DFT results

* beta-Ga2O3 (C2/m), interstitial O, net spin 1 μB at charge -1 and 0 μB at charge -2, in a metastable form at charge -2: DD-r2SCAN (remark: one charge is never the lowest (negative U)) mass-weighted displacement ΔQ between the charge states (-1/-2) 6.59 amu^½ Å, largest displacement of an atom between the charge states (-1/-2) 0.83 Å
* HfZrO4 (Pc), Rh on Hf's site, net spin 0 μB at charge -1 and 1 μB at charge -2: DFT (r2SCAN) mass-weighted displacement ΔQ between the charge states (-1/-2) 3.08 amu^½ Å, largest displacement of an atom between the charge states (-1/-2) 0.38 Å
* alpha-alumina, complex formed by aluminum-site lanthanum and an oxygen monovacancy, overall spin moment 1 μB when the defect charge is -1, 0 μB when it is -2: hybrid DFT (HSE06) (remark: the spin is unsure) mass-weighted displacement ΔQ between the charge states (-1/-2) 1.67 amu^½ Å, largest displacement of an atom between the charge states (-1/-2) 0.15 Å
* anatase titanium dioxide, titanium-site chromium, overall spin moment 1 μB when the defect charge is +3, 2 μB when it is +2: hybrid DFT (HSE06) (remark: the same atoms are lower as another defect; the spin is unsure) mass-weighted displacement ΔQ between the charge states (+3/+2) 3.13 amu^½ Å, largest displacement of an atom between the charge states (+3/+2) 0.23 Å
* beta-silicon nitride (P63/m, no. 176), silicon-site technetium, μ_tot(q = -3) = 2 μB, μ_tot(q = -4) = 3 μB, q = -3 in a metastable atomic configuration: HISS (remark: one charge is never the lowest (negative U); an unsure charge correction) mass-weighted displacement ΔQ between the charge states (-3/-4) 4.83 amu^½ Å, largest displacement of an atom between the charge states (-3/-4) 0.79 Å
* 4H-silicon carbide (P63mc, no. 186), complex formed by silicon-site vanadium and a carbon monovacancy, C on h and Si on k, m = 1 μB at charge +2, m = 2 μB at charge +1, q = +1 in a metastable configuration: DD-r2SCAN mass-weighted displacement ΔQ between the charge states (+2/+1) 1.04 amu^½ Å, largest displacement of an atom between the charge states (+2/+1) 0.11 Å
* In-vacancy defect near the Al2O3–In0.5Ga0.5As(001) (cation-terminated) interface, 3.3 Å into the In0.5Ga0.5As from interface 2, the lower cation-terminated (001) face of In0.5Ga0.5As against Al2O3, at a site bonded to 4 As: hybrid DFT (HSE06) (remark: one site in one model; the defect moves or rebonds away from this site; includes a wider rearrangement of the stack; not converged with the cell's size; this method missed its lab check; includes rebonding) mass-weighted displacement ΔQ between the charge states (+3/-1) 37.6 amu^½ Å
* carbon (C) (Fd-3m, no. 227), complex formed by arsenic at a substitutional site and a hydrogen interstitial defect, μ_tot(q = +1) = 1 μB, μ_tot(q = 0) = 0 μB, q = 0 in a metastable atomic configuration: hybrid DFT (HSE06) (remark: the pair isn't bound at some charges) mass-weighted displacement ΔQ between the charge states (+1/0) 0.49 amu^½ Å, largest displacement of an atom between the charge states (+1/0) 0.15 Å